Calculated properties

| Formula | Space group | Case | Functional | Activation energy for Na vacancy hopping (machine-learned force field) [eV] |
|---|---|---|---|---|
| NaYTeSe | P3m1 | ion: Na, by: vacancy | the learned potential PET-MAD (on structures that it relaxed and DFT didn't) | 0.29 |
| Ruddlesden–Popper NaLaTiO4 | - | ion: Na, by: vacancy | the learned potential PET-MAD (on structures that it relaxed and DFT didn't) | 0.33 |
| sodium lithium chloride (NaLi2Cl3) | Cmc21 | ion: Na, by: vacancy | the learned potential PET-MAD (on structures that it relaxed and DFT didn't) | 0.21 |